Calculated properties

- Cr$_{2}$ZrTe$_{4}$ [No. 12]: PBE ΔH$_{f}$ -0.40 eV/atom
- Ta$_{3}$Os$_{4}$SiB$_{2}$ [No. 127]: PBE volume 13.4 Å³ per atom